Computed values

ScTi3, (001)-oriented film, about 9 Å thick ({0001} on the underlying hexagonal axes) / PBEsol / a 5.994 Å / lattice parameter b 10.35 Å / mean NN distance 2.725 Å / out-of-plane distance between the outermost atoms 7.649 Å
Ta3NbC2N2 (space group P-6m2), (11-20) surface, 4.5 Å film / HSE03 (remark: doubtful: it includes the strain energy of another functional's geometry) / surface energy 3.07 J/m²
Ta6Cu3Pd (space group Amm2, #38) / r2SCAN / V/N 15.9 A^3/atom
Sc4PdNi2Zn (space group R-3m, #166) / r²SCAN+rVV10 / average DOS within approximately ±0.4 eV of the Fermi level 0.678 states/eV per atom
CaScAuTe3 (space group P2_1/m, #11), Mn at the Sc position (Mn(Sc)), 1 in 4 / BLYP (remark: doubtful: the moment doesn't fit the electron count, so bands are partly filled on this k-mesh) / net μ_spin per cell 4.299 Bohr magnetons / maximum site-projected spin moment 4.072 Bohr magnetons
HfTi2V2N5(110) slab (space group I4/mmm, #139), 4.2 Å film / HSE06 (remark: doubtful) / vacuum work function 2.59 eV
Mg3HgSe4 (space group P-43m, #215) / PBEsol+D3 / hole effective mass (harmonic mean over directions) 0.366 m_e
ZnInAsTe (space group R3m, #160), Bi at the Te position (Bi(Te)), 1 in 7 / PBEsol (remark: doubtful) / net μ_spin per cell 0.208 Bohr magnetons / maximum site-projected spin moment 0.033 Bohr magnetons
LiCaGaN2 (space group P21/c), (010) surface, 10.3 Å film / HSE06 / mean NN distance 2.038 Å / film thickness (nucleus to nucleus) 8.833 Å / minimum atomic pair distance r_min 1.823 Å
V6MnIn (space group Pm-3), neutral V-on-In antisite, 32-atom cell / MS1 / average DOS within approximately ±0.4 eV of the Fermi level 0.966 states/eV per atom
PtAgCu2 (space group P4/mmm, #123), Ni at the Ag position (Ni(Ag)), 1 in 8 / r²SCAN+rVV10 / average DOS within approximately ±0.4 eV of the Fermi level 0.435 states/eV per atom
Sr6Au9Ag3Al10Cd2 (space group P1, #1), middle pair / PBEsol / average DOS within approximately ±0.4 eV of the Fermi level 0.474 states/eV per atom / defect pairing energy (negative when pairing is favourable) 0.099 eV